Task: estimate the r2SCAN+rVV10 result for C₆H₆O₃ [P-1].
Answer: carbon 2p occupation number per atom 2.5, barycentre of the filled part of the C 2p band referenced to the valence band edge Ev -5.49 eV, hydrogen 1s occupation number per atom 0.6, barycentre of the filled part of the H 1s band referenced to the valence band edge Ev -5.98 eV, oxygen 2p occupation number per atom 4.3 and barycentre of the filled part of the O 2p band referenced to the valence band edge Ev -4.67 eV

Task: estimate the r2SCAN+rVV10 result for La₆SbP₂S₃ [C2/m].
Answer: single-crystal elastic constant C46 -11.2 GPa

Task: estimate the r2SCAN meta-GGA result for AmCu₂Ba₂TlO₇ [Pmm2].
Answer: minimum Cu–O interatomic distance 1.95 Å, minimum Tl–O interatomic distance 2.11 Å, minimum Am–O interatomic distance 2.44 Å and minimum Ba–O interatomic distance 2.63 Å

Task: estimate the r2SCAN meta-GGA result for Y₅Ce₃N₈ [R-3m].
Answer: PDOS(EF) of cerium 5d orbitals per eV per atom of Ce 0.21, PDOS(EF) of cerium 4f orbitals per eV per atom of Ce 1.44, PDOS(EF) of yttrium 4d orbitals per eV per atom of Y 0.20 and PDOS(EF) of nitrogen 2p orbitals per eV per atom of N 0.031

Q: What does r2SCAN+rVV10 give for SnAc₃K₃S₈ [R-3m]?
A: The distance to the convex hull is 92 meV/atom, the cohesive energy (E_coh) is 4.62 eV per atom, the crystal density is 4.16 g/cc and the formation energy with SOC is -1.797 eV per atom.

Task: estimate the r2SCAN+rVV10 result for GaY₄I₅ [C2/m].
Answer: E_f -1.31 eV per atom

Q: What does r2SCAN+U give for V₄FeCuO₁₂ [C2]?
A: The minimum V–O interatomic distance is 1.64 Å, the minimum Fe–O interatomic distance is 1.97 Å and the minimum Cu–O interatomic distance is 2.00 Å.

Task: estimate the r2SCAN+rVV10 result for K2NbI4Br2 [C2/m].
Answer: volume 36.3 Å³/atom

Q: What does r2SCAN+rVV10 shifted to the HSE06 gap give for PtGeS₄ [C2/m]?
A: The refractive index in the long-wavelength limit is 3.11, the clamped-ion dielectric permittivity ε(∞) is 9.70, the refractive index at 589 nm is 3.67, the double refraction at long wavelengths is 0.359, the Δn at 589 nm is 0.536 and the direct absorption onset at α = 1 μm⁻¹ is 2.24 eV.

Q: What does r2SCAN+rVV10 give for C₁₀H₁₁NO₂ [P2₁]?
A: The ∂Eg/∂p is -45.5 meV/GPa, the computed band gap volume deformation potential is 0.62 eV, the computed rate of change of the minimum vertical gap with the natural logarithm of volume is 0.57 eV and the hydrostatic bulk modulus is 13.6 GPa.

Q: What does r2SCAN meta-GGA give for Nb3Ni3C [Fd-3m]?
A: The d ln μ/d ln V of the magnetic moment μ is 5.89 and the hydrostatic bulk modulus is 219 GPa.

Q: What does r2SCAN meta-GGA give for Sc2Pd2Ge [C2/c]?
A: The bandwidth of hyperbolic dispersion is 0.00 eV and the average interband ε₂ between 800 and 2500 nm is 38.

Task: estimate the r2SCAN meta-GGA result for Ga₃Y₂Ge₂ [C2/m].
Answer: perceptual lightness L* 83, CIELAB a* (+ red, − green) 0.00, CIE b* 0.00 and metric chroma C*ab 0.00

Q: What does r2SCAN meta-GGA give for In₂Zn₂Ba [I4/mmm]?
A: The volume-specific absorption cross-section σ_abs/V of a small sphere in H₂O (400–700 nm) is 15 μm²/μm³ and the volume-specific absorption cross-section σ_abs/V of a small sphere in H₂O (700–1350 nm) is 6.4 μm²/μm³.

Q: What does r2SCAN meta-GGA give for In₄Pt₃RhBa₂ [P-4m2]?
A: The average atomic basin volume of barium from Bader analysis is 25.9 Å3, the average atomic basin volume of rhodium from Bader analysis is 23.1 Å3, the average atomic basin volume of platinum from Bader analysis is 28.5 Å3 and the average atomic basin volume of indium from Bader analysis is 20.4 Å3.

Task: estimate the r2SCAN meta-GGA result for Sm3Co2Ge3 [Cmcm].
Answer: single-crystal elastic constant C44 42.1 GPa, single-crystal elastic constant C55 61.2 GPa and single-crystal elastic constant C66 64.8 GPa